Calculated properties

With HSE06-D3(BJ)//r2SCAN+rVV10, we obtain for the reaction Si-H* + AcOH → Si-OAc* + H2 (AcOH = acetic acid) on H-terminated Si(100)-(2×1), one H per surface dimer atom (1.18 nm² supercell) (remark: r2SCAN+rVV10 missed its lab check on barriers) an activation barrier (from the adsorbed state) of 1.19 eV and a transition-state energy (relative to the separated reactants) of 0.83 eV.

Calculations on the reaction O-H* + butanal → O-(butanal·H)* on a-SiO2 with an OH site density of 4.1 sites/nm² (1.45 nm² supercell) with r2SCAN+rVV10 (remark: this method missed its lab check on barriers; one patch of a glass that a learned potential made; the slab has a lower form) yield an activation barrier (from the adsorbed state) of 1.19 eV and a transition-state energy (relative to the separated reactants) of 0.00 eV.